Computed values

Crystal, Symmetry, System, Theory, Result
Cu2MgGeO4, C2/m, -, DFT (r2SCAN), magnetic moment 0.00 μB per atom
Cs6Pt5, R-3, (11-20) face, DFT (r2SCAN), work function 1.11 eV
K2Os2O9, P21, -, hybrid DFT (HSE06), calculated least direct gap 2.71 eV
RbZr2N3, P63/mmc, NM calculation, DFT (r2SCAN), density 5.78 g/cm³; cohesive energy 5.92 eV/atom